{"formula": "bcc Mo symmetric tilt Σ9 (114)/[1-10] GB with La solute", "case": "substituting for Mo 1.3 Å from the boundary plane, one solute atom per 0.84 nm²", "xc": "r2SCAN meta-GGA", "remark": "this method missed its lab check", "segregation energy from a substitutional site in bulk Mo (negative if bound) [eV]": -2.10}